amorphous As27S73 / r2SCAN with HSE06's shift (remark: a learned potential made the glass) / n (λ = 1550 nm): 2.345
a-Si₀.₇Zr₀.₁₆Mg₀.₁₄O₀.₄₃N₀.₉₅ / r2SCAN+rVV10 (remark: a learned potential made the glass) / mass per unit volume: 3.328 g/cm3 / Young's modulus E: 157 GPa / average cation CN: 4.33 / mean bond length: 1.859 Å / formation energy E_f: -1.72 eV atom⁻¹
a-Ge₁₈Te₆₆Se₁₆ (at.%) / r2SCAN with HSE06's shift (remark: a learned potential made the glass; this method failed a lab check: Tauc gap, between like materials) / calculated Tauc gap energy ET: 0.724 eV
a-(SiO₂)₀.₇₆₅(Al₂O₃)₀.₁₃₆(Y₂O₃)₀.₀₉₉ / r2SCAN+rVV10 (remark: a learned potential made the glass) / mass per unit volume: 2.917 g/cm3 / Young's modulus E: 81.2 GPa / average cation CN: 4.43 / mean bond length: 1.820 Å / formation energy E_f: -3.15 eV atom⁻¹
a-(Ta₂O₅)₀.₆₃(La₂O₃)₀.₃₇ / r2SCAN+rVV10 (remark: a learned potential made the glass) / mass per unit volume: 7.388 g/cm3 / Young's modulus E: 86.2 GPa / average cation CN: 6.44 / mean bond length: 2.199 Å / formation energy E_f: -3.34 eV atom⁻¹
a-Ta₂O₅–HfO₂ (69.5 mol% Ta₂O₅, 30.5 mol% HfO₂) / DFT (r2SCAN) (remark: a learned potential made the glass) / total dielectric constant (electronic + ionic): 18.7
a-ZrO₂–HfO₂–GeO₂ (65 mol% ZrO₂, 27 mol% HfO₂, 8 mol% GeO₂) / DFT (r2SCAN) (remark: a learned potential made the glass) / total dielectric constant (electronic + ionic): 21.7
a-(SiO₂)₀.₈₄₄(P₂O₅)₀.₀₉₂(B₂O₃)₀.₀₆₄ / DFT (r2SCAN) (remark: a learned potential made the glass) / total dielectric constant (electronic + ionic): 3.97
a-(SiO₂)₀.₇₁(ZnO)₀.₁₉₇(Al₂O₃)₀.₀₉₃ / r2SCAN+rVV10 (remark: a learned potential made the glass) / mass per unit volume: 2.755 g/cm3 / Young's modulus E: 74.7 GPa / average cation CN: 4.02 / mean bond length: 1.711 Å / formation energy E_f: -2.80 eV atom⁻¹
amorphous Ge31Ga15Se54 / r2SCAN+D3 (remark: a learned potential made the glass) / energy of formation: -0.297 eV atom⁻¹
a-(Nb₂O₅)₀.₆₀₄(Ta₂O₅)₀.₂₈₃(WO₃)₀.₁₁₃ / r2SCAN with HSE06's shift (remark: a learned potential made the glass) / calculated Tauc gap energy ET: 4.19 eV
amorphous Ge36Si27Te37 / r2SCAN with HSE06's shift (remark: a learned potential made the glass) / n (λ = 1550 nm): 4.222
a-Ge₁₁Si₃₇Te₁₃Se₃₉ (at.%) / r2SCAN with HSE06's shift (remark: a learned potential made the glass) / n (λ = 1550 nm): 2.743
amorphous Zn0.46Si0.19In0.18Mg0.17O1.28 / r2SCAN with HSE06's shift (remark: a learned potential made the glass) / n (λ = 633 nm): 1.858
a-Ge₄₀As₁₃Te₁₆S₃₁ (at.%) / r2SCAN with HSE06's shift (remark: a learned potential made the glass) / n (λ = 1550 nm): 3.687
a-Ge₃₀Te₄₅Se₂₅ (at.%) / r2SCAN with HSE06's shift (remark: a learned potential made the glass) / n (λ = 1550 nm): 3.563